Calculated properties

Crystal  Symmetry  Functional  Calculated minimum vertical band gap [eV]
BeCd₂O₃  Imm2, no. 44  HISS  2.736